Computed values

chalcopyrite MgSiAs2 (sheared by +1.8% between the [001] and [100] axes) was studied in DFT (PBEsol) (remark: doubtful), where its static dielectric constant ε0 equals 12.6.
MoWO6 [Cmm2] was studied in DFT (PBEsol) (remark: doubtful), where its static dielectric constant ε0 equals 21.3.
Rb2SBr4 [I4/mmm] was studied in DFT (PBEsol), where its static dielectric constant ε0 equals 7.5.
Within DFT (PBEsol), MgCdAl4O8 [F-43m] is found to have a static dielectric constant ε0 of 8.8.
Within DFT (PBEsol), Ga2AlAsSe2S [Cm] (remark: doubtful) is found to have a static dielectric constant ε0 of 11.2.
Within DFT (PBEsol), Mg2Ge2P3As [C2] (remark: doubtful) is found to have a static dielectric constant ε0 of 12.7.
Within DFT (PBEsol), SrCaO2 [I41/amd] (-1.5% [110] uniaxial strain) is found to have a static dielectric constant ε0 of 22.2.
Within r2SCAN+D3(BJ)-ATM, K3BP2 [C2/c] is found to have a static dielectric constant ε0 of 8.1.